First-principles data

Crystal, System, Theory, Remark, Shortest bond from adsorbate H to surface N [Å], "Shortest hydrogen bond (N-H···Br, from the surface's H to the acceptor) [Å]"
HBr on GaN(0001) terminated by a 3:1 mix of NH2 and NH3 on the top Ga atoms, "coverage 0.95 per nm², reacted: split into Br (unbound) and H (on N), 1 Br-H bond opened", r2SCAN+rVV10, the slab has an unscreened polarization field, 1.05, 2.15